Calculated properties

Compound; Symmetry; Case; Functional; Remark; Result
zirconium tetrafluoride; P21/c, #14; F-site Cl, Wyckoff 4e, fractional coordinates (0.14, 0.66, 0.52), defect formation energy minimized over allowed chemical potentials; r²SCAN with HSE06 band edges; further charges may be stable; "formation energy with Fermi level at valence band top (charge +4) -5.48 eV; formation energy with Fermi level at valence band top (charge +3) -4.55 eV; formation energy with Fermi level at valence band top (charge +2) -3.73 eV; formation energy with Fermi level at valence band top (charge +1) -1.58 eV; formation energy with Fermi level at valence band top (charge 0) 0.76 eV"
InGaP (24.6% In); F-43m, #216; random solid solution; r²SCAN+rVV10; -; energy of formation -0.46 eV/atom
yttrium orthovanadate; Cmcm, #63; H in an interstitial position; r²SCAN with HSE06 band edges; -; "transition level above valence band (+1/0) 3.60 eV; transition level below conduction band (+1/0) 1.27 eV"
magnesium molybdenum nitride (Mg3MoN4); Pmn21, #31; (010)-oriented surface, Mg2N2 termination above MgMoN, from the bulk band edges; r2SCAN; -; electron affinity 1.66 eV
Al7BN8; Cm, #8; Al-site Sn, on the 4b lattice site at 0.34, 0.24, 0.17; r²SCAN with HSE06 band edges; -; "unpaired electrons (charge +1) 0.00; unpaired electrons (charge 0) 1; unpaired electrons (charge -1) 0.00"
Sn0.242Zr0.758Se2; P-3m1; random alloy; HSE06; -; calculated band gap 0.82 eV
rubidium thulium oxide (RbTmO2); R-3m, #166; antisite Rb on the Tm sublattice; HSE06; "further charges may be stable; 4f levels left out"; "transition level above valence band (-1/-2) 1.23 eV; transition level below conduction band (-1/-2) 3.93 eV"
Zn3BeSe4; I-42m; self-trapped hole; r2SCAN; no self-trapped carrier was found; trapping energy 0.00 eV
cesium erbium cadmium telluride (CsErCdTe3); Cmcm, #63; Er-site Zr; r²SCAN+rVV10 with HSE06 band edges; 4f levels left out; "transition level above valence band (+1/0) 1.13 eV; transition level below conduction band (+1/0) 1.07 eV; transition level above valence band (0/-1) 1.91 eV; transition level below conduction band (0/-1) 0.29 eV"
intermetallic Sc4Pd3Zn(100); P4/mmm, #123; half a layer of Sc termination above Pd3Zn; r2SCAN; -; work function 3.24 eV
manganese iron boride (Mn2FeB2); P4/mbm, #127; (110)-oriented surface, B termination above Mn2B2; r2SCAN; -; work function 5.17 eV
CaCTeO5(011); Pbca, #61; Ca termination above CaTeO; r2SCAN; -; "empty surface states below conduction bottom 0.39 eV; tensile surface stress averaged over directions 0.2 N/m"